GaGeTe, freestanding sheet by DFT-LDA → theoretical bandgap 1.05 eV
Cd₃Se₂Te [P6₃mc, hexagonal] by HSE06@PBE → theoretical bandgap 0.82 eV
cesium tin sulfide (Cs₄SnS₄) [P4̄3m, cubic], under biaxial strain of +2.4% in the (001) plane by DFT (PBEsol) → theoretical bandgap 2.24 eV
Ge4SSe2Te [Pm], +1.5% uniaxial strain along [010] by HSE06@PBE → theoretical bandgap 0.84 eV